DFT results

compound  symmetry  functional  remark  calculated band-gap energy [eV]
ZnRb4Si2O7  P-1  HSE06  -  4.25
RbNaCoI4  P21/m  r²SCAN+U+rVV10  -  2.50
W3UO11  Pmma  HSE06  -  0.00
SrAg2TlCl8  P2/m  HSE06  -  0.66
C4H12Cl3CuN2  C2/c  HSE06  -  4.71
Yb2Cs2AsP  P4mm  r²SCAN+rVV10  -  0.00
GdFe(CN)6·4H2O  Cmcm  HSE06  -  2.78
(NH4)4P4S8·2H2O  Pbam  r²SCAN+rVV10  -  2.89
C10H28Cl4P4Si  P-1  HSE06  -  4.53
MgSrF4  P21/c  HSE06  -  9.01
RuRbCsO4  P21/m  HSE06  -  2.71
VMgTl2Cl6  P21/c  r²SCAN+U  -  2.92
Pd5Ge2  C2/c  r2SCAN  -  0.00
Pb2NiPdO6  R3  r²SCAN+U  -  0.46
Ta2SrRb2O7  I4/mmm  HSE06  -  3.61
SmCsS2  P63/mmc  HSE06  4f levels left out  3.06
CuSr2O2Br  R-3m  HSE06  -  4.19
HgK2Po  Fm-3m  HSE06  -  2.01
Al6Zn2Sr  P4/mmm  r2SCAN  -  0.00
GaNi6Hf2  P-3m1  r2SCAN  -  0.00
Tl2TeCl6  Fm-3m  GW (G₀W₀@r²SCAN)  -  3.97
SnZnP2O7  P-1  HSE06  -  5.00
InAg3Br2Cl6  C2/m  r²SCAN+rVV10  -  0.00
C18H20CuN2O10S2  P-1  HSE06  -  3.58